ωB97X-D3(BJ) gives gaseous SbH2(OSiMe3)⁻ (doublet, anion of: dihydrido(trimethylsiloxo)antimony) a highest Hirshfeld spin population on one terminal hydrogen atom bound to the central antimony of 0.07 and a Hirshfeld spin population summed over the trimethylsilanolate ligand of 0.15.